Simulation summary

Crystal, Symmetry, System, Functional, Remark, ⁷⁵As NQCC [MHz], Local spin population from Voronoi analysis [electrons]
zinc blende GaAs, F-43m, "Pt-for-Ga substitution, charge +1, spin 1, about Cs symmetry, nucleus: As with 1 Pt at 2.43 Å and 3 Ga at 2.46 to 2.50 Å, 2.43 Å from the atom with the most spin, mean of 2 alike", DD-PBE0 on HSE06 geometries, the ground state is unsure; sensitive to the k-mesh, 41.4, 0.176